Computed values

- ZrNi4Si2 [P42/mnm]: r²SCAN L* 78, CIE 1976 a* coordinate 4, CIELAB b* (+ yellow, − blue) 8, chroma C* 8
- Ge1 Pt5 Sb1 [P4/mmm]: r²SCAN L* 82, CIE 1976 a* coordinate -1, CIELAB b* (+ yellow, − blue) 1, chroma C* 1
- Bi5 K1 Ti3 [P6/mmm]: r²SCAN+rVV10 L* 70, CIE 1976 a* coordinate -8, CIELAB b* (+ yellow, − blue) 1, chroma C* 8
- Pt3 Rh1 Sc3 [R-3]: r²SCAN L* 76, CIE 1976 a* coordinate 2, CIELAB b* (+ yellow, − blue) 6, chroma C* 6
- Ge1 Ir5 Sc2 Si2 [P4/mbm]: r²SCAN L* 75, CIE 1976 a* coordinate 2, CIELAB b* (+ yellow, − blue) 4, chroma C* 5
- Ba3 Ga3 Sr1 [P63/mmc]: r²SCAN L* 76, CIE 1976 a* coordinate 0.00, CIELAB b* (+ yellow, − blue) -1, chroma C* 1
- Sr2CaGa [P4/mmm]: r²SCAN L* 83, CIE 1976 a* coordinate 3, CIELAB b* (+ yellow, − blue) 13, chroma C* 13
- Ag6 Mg8 Sn1 [R-3]: r²SCAN L* 85, CIE 1976 a* coordinate 2, CIELAB b* (+ yellow, − blue) 0.00, chroma C* 2
- Al2 B1 Ni6 [Fm-3m]: r²SCAN L* 80, CIE 1976 a* coordinate 4, CIELAB b* (+ yellow, − blue) 10, chroma C* 11
- MnNi2 [I41/amd]: r²SCAN L* 80, CIE 1976 a* coordinate 0.00, CIELAB b* (+ yellow, − blue) 1, chroma C* 1
- CrB-type SrSi: r²SCAN L* 69, CIE 1976 a* coordinate -6, CIELAB b* (+ yellow, − blue) 2, chroma C* 6
- Ir1 Rh3 Zn2 [P4/mmm]: r²SCAN L* 86, CIE 1976 a* coordinate 0.00, CIELAB b* (+ yellow, − blue) 1, chroma C* 1
- Nb2 Ta1 W1 [P4/mmm]: r²SCAN L* 78, CIE 1976 a* coordinate 1, CIELAB b* (+ yellow, − blue) 0.00, chroma C* 1
- Ruddlesden-Popper Sr4Fe3O10: r²SCAN+U L* 52, CIE 1976 a* coordinate 3, CIELAB b* (+ yellow, − blue) -14, chroma C* 14
- Ir7 Si6 Ti4 [Im-3m]: r²SCAN L* 77, CIE 1976 a* coordinate 1, CIELAB b* (+ yellow, − blue) 1, chroma C* 2
- Al1 Ir5 Mg2 Si2 [P4/mbm]: r²SCAN L* 78, CIE 1976 a* coordinate -1, CIELAB b* (+ yellow, − blue) 10, chroma C* 10